Calculated properties

isolated slab with 4 metal-atom layers built from bulk antipolar Pbca Hf₀.₅Zr₀.₅O₂ in the (010) orientation, indexing cell: 10.0 × 5.2 × 5.1 Å, cation order: alternating Hf/Zr planes, adsorbates: none
functional: HSE06 on r²SCAN+rVV10 geometries
remark: not checked against measurements
surface energy σ (mean of both faces): 1.60 J/m2
relative energy with the bulk monoclinic (P21/c) phase set to zero: 690.8 meV per cation
parent bulk phase energy with the monoclinic (P21/c) bulk set to zero: 55.4 meV per cation
magnitude of the vacuum potential step across the slab: 0.02 eV

Ta₂N in No. 164, random substitution of tantalum by titanium, defect-to-lattice-site ratio 3.0:100, corresponding to 5% of the tantalum positions
functional: PBEsol
root mean square deviation (RMSD) of atomic positions from the lattice sites: 0.02 angstrom
largest principal strain against the perfect crystal at equal volume (in any cell, uncertain by up to 2 points): 0.4 %

clean Ru(0001), H2 adsorbed on a full inhibitor layer of hexafluoroacetylacetone (enol) (bound by Hhfac → C5HO2F6* + ½ H2; 2.5 per nm²), cell footprint 1.57 nm²
functional: rev-vdW-DF2//r²SCAN+rVV10
remark: r2SCAN+rVV10 missed its lab check on layers' densities and losses; the adsorbed molecule has a nearly broken bond
molecular adsorption energy (negative if bound): -0.22 eV

amorphous indium gallium zinc oxide with an atomic ratio of In:Ga:Zn = 4:2:3, In atom (bonded to 5 O; to 4 O without the defect; 2.92 Å from the defect) at interstitial H (charge -1; as a hydroxyl; nearest metals Zn at 2.5 Å, Zn at 2.5 Å, In at 2.6 Å, In at 2.9 Å and In at 3.0 Å)
functional: HSE06 on r²SCAN geometries
remark: such values missed their lab check, which had only other elements; a learned potential made the glass; it may ionize in a larger cell; metals trap two of the electrons, and in HSE06 such forms are almost never as stable as charge +1
C_Q (e²qQ/h) of ¹¹⁵In: 100 MHz

amorphous SiO2 with 4.1 OH per nm², band of the O-C stretch of CH3 bonded to O (mixed with the antisymmetric Si-O stretch of O bonded to two Si; the lower in wavenumber of 2 such; one mode per cell) at the reacting site after the step O-H* + SiPh(OMe)3 → O-SiPh(OMe)2* + MeOH, 1.5 nm² cell
functional: PBEsol
remark: not checked against measurements; one small patch, and a learned potential made the glass; the product may have lower forms; rough, from few k-points
per-cell infrared absorption intensity summed over x and y in the surface plane: 17 km/mol

clean TiN (100) facet, reaction Hf(OiPr)4 → Hf(OiPr)3* + OiPr* (Hf(OiPr)4 = tetraisopropoxohafnium), surface cell area 1.78 nm², p = 10 Pa
functional: transition-state theory on optB88-vdW//r²SCAN+rVV10
remark: r2SCAN+rVV10 missed its lab check on sticking probabilities; with estimated vibrations
log10[k(250 °C)/s⁻¹] for the adsorbed precursor state reacting: -5.1

amorphous indium gallium zinc oxide with an atomic ratio of In:Ga:Zn = 1:4:1, O atom (bonded to 1 In and 2 Ga; 3.28 Å from the defect) at interstitial H (charge -1; as H on metal; nearest metals Ga at 1.6 Å, Ga at 2.5 Å, In at 2.7 Å, Ga at 2.9 Å and Ga at 3.4 Å)
functional: LAK on r²SCAN geometries
remark: such values missed their lab check; a learned potential made the glass; usually not the lowest form at this charge
C_Q (e²qQ/h) of ¹⁷O: 4.84 MHz

Mo5SiB2 in I4/mcm, r2SCAN structure
functional: r²SCAN with spin–orbit coupling + Boltzmann transport with a constant mean free path
remark: not checked against measurements
three-axis average of the transverse orbital MR at a field-mean free path product of 100 T nm: 3.9 %
three-axis average of the transverse orbital MR at a field-mean free path product of 1000 T nm: 58 %
orbital Δρ∥/ρ0 averaged over three axes at Bℓ = 100 T·nm: 2.0 %
orbital Δρ∥/ρ0 averaged over three axes at Bℓ = 1000 T·nm: 23 %

an intermediate of the gas-phase ligand exchange CuI + AlH3 → CuH + AlH2I, singlet, with both the old and the new bonds
functional: PBE0-D3(BJ)//ωB97X-D3(BJ)
remark: not checked against measurements
H − H(separated reactants) at 298 K: -166.2 kJ mol⁻¹

ligand redistribution VOCl₃(g) + AlH₃(g) → VH(O)Cl₂(g) + AlH₂Cl(g)
functional: ωB97X-D3(BJ)
R_V–Cl (reacting bond in reactant 1): 2.12 angstrom
MBO of the reacting V–Cl bond in reactant 1: 1.12
first reactant's Hirshfeld charge on vanadium: 0.45 e
reacting Al-H bond distance in reactant 2: 1.59 angstrom
MBO(Al–H) for the reacting bond in the second reactant: 0.95
Hirshfeld partial charge on the Al atom of the second reactant: 0.49 e

double-layer α-In₂Se₃ with an AcBbA lower layer (4-fold side up) and a BcCaB upper layer (4-fold side down), under 8 GPa of vertical compressive stress, atomic planes lettered upward, capitals mark anions
functional: rev-vdW-DF2 with spin-orbit coupling
remark: not checked against measurements; a layer's own planes slip at some shifts, so it may keep its form only by symmetry; the stacking is a saddle in r2SCAN+rVV10 once the layers' own planes may shear
computed energy gap: 0.53 eV

InGaZnO₄ with an amorphous structure, O atom (bonded to 2 In and 2 Ga; 3.29 Å from the defect) at interstitial H (charge -1; as H on metal; nearest metals Ga at 1.8 Å, In at 2.0 Å, Ga at 2.9 Å, In at 2.9 Å and In at 3.0 Å)
functional: r2SCAN
remark: such values missed their lab check; a learned potential made the glass; usually not the lowest form at this charge
C_Q (e²qQ/h) of ¹⁷O: 1.61 MHz
EFG asymmetry parameter η: 0.80

vacancy–substitutional complex V_Te–Nb_Mo in a freestanding 2H-MoTe₂ sheet
functional: rev-vdW-DF2
remark: not checked against measurements
binding energy of the complex (neutral defects, energy cost of separating the pair): 0.11 eV

near-interfacial O_i defect in an a-SiO₂/a-InGaZnO₄ stack, 3.2 Å into the amorphous InGaZnO4 from interface 2, bonded to 2 In + 1 O at charge +1, bonded to 3 In + 1 Zn at charge -2
functional: HSE06
remark: one site in one model; this method missed its lab check
17O isotropic hyperfine interaction at the main spin-bearing atom, charge state -1: -49.1 MHz

the gas-phase reaction Bi(SH)3 → Bi(SH)2 + SH
functional: a collision-limit estimate on ωB97M-V//PBE0-D3(BJ)
remark: not checked against measurements
log₁₀ of the upper-bound high-pressure-limit rate coefficient in s⁻¹ at 200 °C: -6.9
log₁₀ of the upper-bound high-pressure-limit rate coefficient in s⁻¹ at 300 °C: -2.6
log₁₀ of the upper-bound high-pressure-limit rate coefficient in s⁻¹ at 400 °C: 0.3

aqueous cleavage of the Si-Cl bond of Si(SiH3)3-Cl (a cluster model of silicon after a halogen's etch) by water (helped by NH4⁺), 3 additional explicit water molecules, 1 M etchant, direct pathway without adduct formation
functional: LC-ωPBE-D3(BJ)/SMD//B3LYP-D4
remark: this method missed its lab check; the change with temperature is unreliable
log10(k_Eyring/s⁻¹) per bond at 80 °C with 1 mol/L etchant: 4.3

amorphous indium gallium zinc oxide with an atomic ratio of In:Ga:Zn = 1:3:6, O atom (bonded to 2 Ga and 1 Zn at 1.81 to 1.99 Å), non-defective cell, melt-quench realization 4
functional: r²SCAN with semicore states
remark: such values missed their lab check; a learned potential made the glass
C_Q (e²qQ/h) of ¹⁷O: 5.16 MHz

initially bare CoSi2(111), ending in a Si-Co-Si trilayer, after adsorbing 24.6 F per nm², reaction 1/2 F2(g) → F(surface), simulation cell with a 1.10 nm² cross-section parallel to the surface
functional: rev-vdW-DF2//r²SCAN+rVV10
remark: not checked against measurements; a rebuilt layer, which a real surface needn't reach
mean ΔE_rxn from zero up to this coverage: -3.83 eV
incremental reaction energy, averaged from 16.4 per nm² up to this coverage: -3.64 eV

SiHI adsorbed on Si-terminated IrSi(011) (axes b < a < c)
functional: RPBE//rev-vdW-DF2
remark: the same calculation in rev-vdW-DF2 missed its lab check
E_f [SiH₄(g)/HI(g)/H₂(g) reference]: -1.73 eV

ligand redistribution HfI₄(g) + Al(CH₃)₂Cl(g) → HfClI₃(g) + Al(CH₃)₂I(g)
functional: ωB97X-D3(BJ)
R_Hf–I (reacting bond in reactant 1): 2.64 angstrom
MBO of the reacting Hf–I bond in reactant 1: 1.26
first reactant's Hirshfeld charge on hafnium: 0.39 e
reacting Al-Cl bond distance in reactant 2: 2.11 angstrom
MBO(Al–Cl) for the reacting bond in the second reactant: 1.14
Hirshfeld partial charge on the Al atom of the second reactant: 0.58 e

adsorbate-free Si(100) with buckled Si-Si dimers in a p(2×2) arrangement, C atom (bonded to H and 2 C; one of 2 alike) of intact adsorbed benzotriazole, areal coverage of 0.85 per square nanometer
functional: r²SCAN on r²SCAN+rVV10 geometries
Bader charge on C in the ground state: 0.07 e
initial-state ΔBE(C 1s) range across like atoms (max − min): 0.21 eV

TaCl₅ + SiCl₂ → Ta(SiCl₃)Cl₄ (insertion, gas phase)
functional: ωB97X-D3(BJ)
R_Ta–Cl (reacting bond in reactant 1): 2.27 angstrom
MBO of the reacting Ta–Cl bond in reactant 1: 1.22
first reactant's Hirshfeld charge on tantalum: 0.61 e

clean TiC (100) facet, reaction BuSH → C4H9S* + H* (by C-H scission; BuSH = butanethiol), surface cell area 1.21 nm², p = 10 Pa
functional: transition-state theory on r²SCAN+rVV10
remark: this method missed its lab check on sticking probabilities; with estimated vibrations
log10 of the attempt frequency for reaction from the adsorbed state in s⁻¹ at 250 °C: 12.6
log10[k(250 °C)/s⁻¹] for the adsorbed precursor state reacting: 2.2

bare β-Si3N4(0001), gain peak (mostly the antisymmetric C-H stretch of CH2 bonded to C and N) in the infrared difference spectrum (after less before, reacting groups only, field normal to the surface, 20 cm-1 line width) of the step Hf(NEtMe)4 → Hf(NEtMe)3* + NEtMe*, 1.5 nm² cell
functional: r²SCAN+rVV10
remark: not checked against measurements; the product may have lower forms
gain in integrated IR intensity per cell, taken as that of one line of matching height: 21 km/mol